When an O atom (bonded to 3 In and 1 Ga; 3.48 Å from the defect) at an O vacancy holding one H (charge -1; as H on metal; the missing O was bonded to 1 In, 1 Ga and 2 Zn; nearest metals Zn at 1.9 Å, Zn at 2.1 Å, In at 2.7 Å, Ga at 2.7 Å and Zn at 3.1 Å) in amorphous InGaZnO4 is calculated with r2SCAN (remark: not checked against measurements; a learned potential made the glass; metals trap two of the electrons, and in HSE06 such forms are almost never as stable as charge +1; without the cell's charged background, about 0.2 eV higher per unit of positive charge; with the core hole its sign may differ), the initial-state O 1s binding energy relative to the average for oxygen in the defect-free film is 0.16 eV and the defect-induced initial-state shift in the O 1s binding energy of the same atom is 0.04 eV.